First-principles data

formula & case & theory & remark & net Rh growth per cycle (100 °C) [atoms/nm²] & net Rh growth per cycle (200 °C) [atoms/nm²] & net Rh growth per cycle (300 °C) [atoms/nm²] & net Rh growth per cycle (400 °C) [atoms/nm²] \\
\hline
thermal ALD Rh on Rh(111), pulse sequence Rh(CH$_2$CHCH$_2$)$_3$ → NH$_3$ → H$_2$ & doses: 10 Pa for 2 s then 100 Pa for 10 s then 100 Pa for 10 s, with 5 s purges & a mean-field microkinetic model on r²SCAN+rVV10//rev-vdW-DF2 (worse than guessing on published processes) & this model missed its lab check; the model has no sink for the precursor's carbon, so any that stays limits growth; the slab's lower magnetic state isn't used; self-limited growth & 0.51 & 1.3 & 1.3 & 1.3 \\